Calculated properties

Task: estimate the r²SCAN result for CaO4Rh2 in Pnma.
Answer: proportion of the positive part of the thermal expansion coefficient α at room temperature cancelled by phonons with Grüneisen parameter γ < 0, from the r2SCAN functional 0.00 % and mean linear thermal expansion coefficient at room temperature within the full quasi-harmonic approximation (r2SCAN) 7.2 ×10⁻⁶ K⁻¹

Q: What does r²SCAN give for Ge2Si2Sm3 in Immm?
A: The K0 is 86 GPa.

Q: What does r2SCAN+rVV10 give for HfLi2MgS4 in C2/m (temperature: 300)?
A: The largest principal value of the r2SCAN BTE lattice thermal conductivity tensor at room temperature is 4.97 W/m·K, the isotope-pure κph at room temperature, averaged over directions (BTE, r2SCAN) is 2.89 W/m·K, the four-phonon contribution to the total scattering rate of heat-carrying phonons at room temperature (BTE, r2SCAN) is 11.0 %, the κ-weighted median phonon MFP (r2SCAN, BTE, 300 K) is 12.4 nm, the aa component of the lattice thermal conductivity tensor at room temperature (BTE with r2SCAN force constants) is 1.36 W/m·K and the κph(300 K) parallel to b from the Peierls–Boltzmann equation at the r²SCAN level is 4.97 W/m·K.

Task: estimate the r2SCAN+rVV10, from the optical spectrum result for Co4Ni3 in R3.
Answer: Drude plasma frequency 6.49 eV

Task: estimate the r²SCAN result for Pr3Ni4Ge4 in Immm.
Answer: K0 109 GPa

Task: estimate the r²SCAN result for Ni2ScSi2 in I4/mmm.
Answer: magnetic moment 0.00 μB per atom

Task: estimate the r²SCAN result for Cr3Si-type AsV3.
Answer: width of the hyperbolic energy window 0.00 eV, C* 2, L* value 83, a* value 1, CIELAB b* 1 and minimum plasma energy over polarizations 2.40 eV

Q: What does r²SCAN give for Na3BiO4 in P2/c?
A: The G is 45 GPa and the modulus of elasticity is 111 GPa.